Calculated properties

Q: What does HSE06 on r2SCAN geometries give for an O atom (bonded to 3 In and 1 Ga; 2.82 Å from the defect) at an O vacancy (charge +2; the missing O was bonded to 1 In and 2 Zn; nearest metals Zn at 1.9 Å, Zn at 2.3 Å, In at 2.4 Å, Zn at 3.3 Å and In at 3.3 Å) in InGaZnO<sub>4</sub> (amorphous, quench rate = 270 K/ps) (remark: such values missed their lab check; a learned potential made the glass)?
A: The ¹⁷O C_Q is -2.90 MHz.

Task: estimate the B2GP-PLYP-D3(BJ)//ωB97X-D3(BJ) result for gaseous AlH3(SMe2) (name: (dimethyl sulfide)trihydridoaluminium) (remark: not checked against measurements).
Answer: VIE 9.93 eV, adiabatic IP 8.76 eV, adiabatic EA (anion relaxes to weakly associated fragments) 0.42 eV and anion vertical detachment energy (anion consists of loosely bound fragments) 3.85 eV

Q: What does HISS give for a missing silicon atom near the interface of pseudomorphic Si<sub>0.75</sub>Ge<sub>0.25</sub> on Si(001) (4.8 Å into the Si from interface 1, at a site bonded to 4 Si) (remark: one site in one model; the same calculation in HSE06 missed its lab check)?
A: The E<sub>t</sub> − E<sub>v</sub> (+1/0), Si<sub>0.75</sub>Ge<sub>0.25</sub> is 0.19 eV, the E<sub>t</sub> − E<sub>v</sub> (0/-1), Si<sub>0.75</sub>Ge<sub>0.25</sub> is 0.61 eV and the E<sub>t</sub> − E<sub>v</sub> (-1/-2), Si<sub>0.75</sub>Ge<sub>0.25</sub> is 0.94 eV.

Q: What does rev-vdW-DF2 give for CH<sub>2</sub>CH<sub>2</sub>OH* on CO-precovered Rh(111), 9.9 CO nm⁻² (slab cell with a surface area of 1.01 nm²)?
A: The net QTAIM charge on the adsorbate is 0.11 e, the work function change upon adsorption, ΔΦ is -0.42 eV and the maximum harmonic vibrational wavenumber of the adsorbate is 3425 cm⁻¹.